DFT results

At the r²SCAN+U+rVV10 level, KLi2TiCl6 in P-1 shows an on-site magnetic moment m_Ti of 0.84 Bohr magnetons.